DFT results

zinc phosphate in Fdd2, orthorhombic | r2SCAN meta-GGA | bulk modulus 31 GPa
Ti4MnGa3 in P4/mmm, tetragonal, (421) surface | r2SCAN meta-GGA | surface energy 1.79 J/m2
Mn2CuAl in Fm-3m, cubic, (110) surface | r2SCAN meta-GGA | work function 4.51 eV
Li2CuVO4 in I-42m, tetragonal | r²SCAN+U | bulk modulus 87 GPa
Bi2Sn3Se3 in Pm-3m, cubic | r²SCAN+rVV10 | net moment 0.00 μB/atom
HfCuAg2 in P4, tetragonal | r2SCAN meta-GGA (remark: the magnetic order is undecided) | net moment 0.02 μB/atom
Sc4Ni2In3Si in Pmm2 | r2SCAN meta-GGA | largest atomic moment 0.33 μB | magnetisation 0.00 T | size of the spin polarisation at Fermi level 0.00 % | lead of parallel spins over the best other order -8 meV per magnetic atom
Li10Ni4GeO11 in P-1, triclinic | r²SCAN+U | calculated least direct gap 2.16 eV
MnAl3Ge in I4/mmm | r2SCAN meta-GGA | largest atomic moment 2.69 μB | magnetisation 0.00 T | size of the spin polarisation at Fermi level 0.00 % | lead of parallel spins over the best other order -5 meV per magnetic atom
tricobalt carbide in Pnma, orthorhombic | r2SCAN meta-GGA | density 8.69 g/cm³ | energy above competing phases 234 meV/atom | cohesive energy 5.21 eV/atom | states at Fermi level 0.82 per eV per atom; vs experimental value: density 8.07 g/cm³ (X-ray density)
BaCoGaN2 in P-1, triclinic | r2SCAN meta-GGA | calculated band gap 0.00 eV
NaGaSn7 in P-43m, cubic | r²SCAN+rVV10 | bulk modulus 44 GPa
CrVSbTe3 in Pmn21, orthorhombic | r²SCAN+rVV10 (remark: the magnetic order is undecided) | net moment 1.00 μB/atom
MgVMo3N6 in P6322, hexagonal, (11-20) surface | DFT (PBEsol) | surface energy 2.44 J/m2
BaSn2O5 in C2/m, monoclinic | r2SCAN meta-GGA | density 6.38 g/cm³ | energy above competing phases 99 meV/atom | cohesive energy 4.99 eV/atom
Ra3Fe2ZrTi2Ge2N6 in P4/nmm, tetragonal, (001) surface, treated as non-magnetic | r2SCAN meta-GGA | surface energy 0.33 J/m2
Hf13Pd5Ag2 in P4/mmm, tetragonal | r2SCAN meta-GGA | density 13.07 g/cm³ | energy above competing phases 28 meV/atom | cohesive energy 5.83 eV/atom | states at Fermi level 0.64 per eV per atom
RbLi3TiS4 in P-1, triclinic | HSEsol | calculated band gap 3.42 eV
FeNb2O7 in P-1, triclinic | r²SCAN+U+rVV10 | calculated band gap 1.70 eV
La5Ni2 in C2/c, monoclinic, (312) surface, treated as non-magnetic | r2SCAN meta-GGA | surface energy 0.81 J/m2
ScW2Re2C4 in P3m1 | r2SCAN meta-GGA | volume 11.0 Å³/atom
vanadium monoxide in Pmmn, orthorhombic | r²SCAN+rVV10 | net moment 0.00 μB/atom
Ta3Ru4 in R-3 | r2SCAN meta-GGA | volume 15.5 Å³/atom
ditungsten boride in I4/mcm, tetragonal, (312) surface | DFT (PBEsol) | work function 4.65 eV